crystal & method & remark & thermodynamic threshold energy at 0 K [eV] \\
\hline
gas-phase dissociative electron attachment e⁻ + BF3(SMe2) → BF3⁻ + Me2S & CCSD(T)//ωB97X-D3(BJ) & not checked against measurements & 1.01 \\